Calculated properties

underdense amorphous InGaZnO₄ of density 5.53 g/cm³, O atom (bonded to 3 In; 2.82 Å from the defect) at interstitial H (charge +1; as a hydroxyl; nearest metals Zn at 2.3 Å, Zn at 2.4 Å, In at 2.5 Å, Ga at 2.7 Å and Ga at 3.4 Å); DFT (r2SCAN) (remark: not checked against measurements; a learned potential made the glass; without the cell's charged background, about 0.2 eV higher per unit of positive charge; with the core hole its sign may differ); initial-state ΔBE(O 1s) vs. the O mean in the defect-free film: -0.64 eV; O 1s BE shift (initial state only, same atom, defective minus pristine): -0.03 eV